r2SCAN gives Ti3TaSi2Ge2 [Pmmm, no. 47] (+3% [010] uniaxial strain) a longest Ta–X distance (X = first-shell neighbor) of 2.991 Å and a mean transverse strain ε_trans of -0.574 %.
r2SCAN predicts that WTa3N4 [Imm2, no. 44] (-1% isotropic strain within the (010) plane) has a longest Ta–X distance (X = first-shell neighbor) of 2.223 Å and a relative change in the (010) interplanar spacing of 0.472 %.
PBEsol predicts that Zn4Mn3Ta [Cmmm, no. 65] (-1.5% isotropic strain within the (100) plane) has a longest Ta–X distance (X = first-shell neighbor) of 2.778 Å and a relative change in the (100) interplanar spacing of 2.484 %.
r2SCAN predicts that Ta3HfC4 [C2/m, no. 12] (+1% isotropic strain within the (100) plane) has a longest Ta–X distance (X = first-shell neighbor) of 2.268 Å and a relative change in the (100) interplanar spacing of -0.627 %.
PBEsol predicts that NbTaTiN3 [Pmm2, no. 25] (-1% [001] uniaxial strain) has a longest Ta–X distance (X = first-shell neighbor) of 2.195 Å and a mean transverse strain ε_trans of 0.242 %.
PBE gives Mo4W4Nb3Ta [Cm, no. 8] (-1.5% [100] uniaxial strain) a longest Ta–X distance (X = first-shell neighbor) of 2.833 Å and a mean transverse strain ε_trans of 0.484 %.
PBE predicts that TaNbP2 [Imm2] (+2% biaxial strain in the (001) plane) has a longest Ta–X distance (X = first-shell neighbor) of 2.575 Å and a relative change in the (001) interplanar spacing of -1.852 %.
PBEsol predicts that Zn2Ta [Cmmm, no. 65] (-1.6% [001] uniaxial strain) has a longest Ta–X distance (X = first-shell neighbor) of 2.818 Å and a mean transverse strain ε_trans of 0.561 %.
r2SCAN gives VNb4Ta3N8 [Cm, no. 8] (+2.4% isotropic strain within the (001) plane) a longest Ta–X distance (X = first-shell neighbor) of 2.267 Å and a relative change in the (001) interplanar spacing of -0.981 %.
PBEsol predicts that Sr2AlTaO6 (strontium aluminum tantalate) [C2/m, no. 12] (+3% [010] uniaxial strain) has a longest Ta–X distance (X = first-shell neighbor) of 1.995 Å and a mean transverse strain ε_trans of -0.656 %.
PBEsol predicts that Al3Co6TaTi2 [Pmm2, no. 25] (+1% isotropic strain within the (001) plane) has a longest Ta–X distance (X = first-shell neighbor) of 2.778 Å and a relative change in the (001) interplanar spacing of -1.146 %.
PBE predicts that Ta2Se5 [Cmmm, no. 65] (P = 2 GPa) has a longest Ta–X distance (X = first-shell neighbor) of 2.645 Å and a volume strain εV of -3.302 %.
PBEsol predicts that Ti2TaNi2PdGe3 [Amm2] (+1.5% biaxial strain in the (001) plane) has a longest Ta–X distance (X = first-shell neighbor) of 3.273 Å and a relative change in the (001) interplanar spacing of -1.278 %.
PBEsol predicts that TaRuO4 [P21/c] (+2.4% uniaxial strain along [001]) has a longest Ta–X distance (X = first-shell neighbor) of 2.029 Å and a mean transverse strain ε_trans of -0.863 %.
PBE gives TaTiO4 [Cmmm] (-0.75% biaxial strain in the (100) plane) a longest Ta–X distance (X = first-shell neighbor) of 2.025 Å and a relative change in the (100) interplanar spacing of 0.280 %.
PBE gives NbTaLi2O6 [C2, no. 5] (+0.75% isotropic strain within the (001) plane) a longest Ta–X distance (X = first-shell neighbor) of 2.073 Å and a relative change in the (001) interplanar spacing of 0.427 %.
PBE predicts that Al4TaTi [Amm2, no. 38] (+1% isotropic strain within the (010) plane) has a longest Ta–X distance (X = first-shell neighbor) of 3.049 Å and a relative change in the (010) interplanar spacing of -0.732 %.
PBE predicts that Ta3S4 [C2/m] (+1% uniaxial strain along [100]) has a longest Ta–X distance (X = first-shell neighbor) of 2.838 Å and a mean transverse strain ε_trans of -0.288 %.
PBE gives Ta10Ge3Si3 [Fmm2, no. 42] a longest Ta–X distance (X = first-shell neighbor) of 3.430 Å.
PBE predicts that TaNbNi6 [Pmm2] (-0.75% biaxial strain in the (100) plane) has a longest Ta–X distance (X = first-shell neighbor) of 2.629 Å and a relative change in the (100) interplanar spacing of 0.586 %.
PBEsol gives Cs2AgTaS4 [Fddd] (+1% uniaxial strain along [001]) a longest Ta–X distance (X = first-shell neighbor) of 2.289 Å and a mean transverse strain ε_trans of -0.212 %.
r2SCAN predicts that Mo3W2Ta2 [C2/m, no. 12] (-1.6% isotropic strain within the (001) plane) has a longest Ta–X distance (X = first-shell neighbor) of 2.836 Å and a relative change in the (001) interplanar spacing of 1.999 %.
PBEsol gives M'-type yttrium tantalate (-1.5% isotropic strain within the (001) plane) a longest Ta–X distance (X = first-shell neighbor) of 2.213 Å and a relative change in the (001) interplanar spacing of 1.038 %.
PBEsol predicts that NbTaB2 [Amm2, no. 38] (+1% [100] uniaxial strain) has a longest Ta–X distance (X = first-shell neighbor) of 2.550 Å and a mean transverse strain ε_trans of -0.224 %.